First-principles data

Pt3Zn3SiSn in Amm2
functional: GGA-PBEsol
density of states within about 0.2 eV of the Fermi level: 0.355 states/eV per atom

RhRuAl2 in P4/mmm, on the lattice of RhCoAl2
functional: GGA-PBE
density of states within about 0.2 eV of the Fermi level: 0.371 states/eV per atom
mean Fermi velocity: 6.208 10⁵ m/s

CoP4 in Immm, at 12 GPa
functional: GGA-PBEsol
density of states within about 0.2 eV of the Fermi level: 0.481 states/eV per atom

VPtSe2Te2 in P2/m
functional: vdW-DF2
density of states within about 0.2 eV of the Fermi level: 0.593 states/eV per atom
spin polarisation near the Fermi level: 39.72 %
largest spin moment on one atom: 1.674 μB

IrMg₃ in P6₃/mmc, No. 194
functional: GGA-PBE
remark: doubtful
density of states within about 0.2 eV of the Fermi level: 0.329 states/eV per atom

AlNbTiC in P-6m2, No. 187
functional: GGA-PBE
density of states within about 0.2 eV of the Fermi level: 0.338 states/eV per atom

PdPt₃GeSi₃ in Pm, No. 6, (010)-plane biaxial strain: +3%
functional: revPBE
density of states within about 0.2 eV of the Fermi level: 0.280 states/eV per atom

HfRuSi in F-43m
functional: GGA-PBE
density of states within about 0.2 eV of the Fermi level: 1.269 states/eV per atom
mean Fermi velocity: 3.073 10⁵ m/s